{"compound": "uncovered (111) face of nickel", "system": "Co atom (in C6H5CoO; bonded to 6 C, and to 2 Ni of the surface) of the adsorbed product of the step CoCp(CO)2 → Co(C5H5)(CO)* + CO*, at a coverage of 1.20/nm²", "method": "r²SCAN+rVV10", "remark": "the product may have lower forms", "shortest bond length Co-C [Å]": 1.79, "longest bond length Co-C [Å]": 2.10, "shortest bond length Co-Ni (to the surface) [Å]": 2.27, "longest bond length Co-Ni (to the surface) [Å]": 2.46, "height above the adsorbate-free surface's top heavy atom [Å]": 2.0}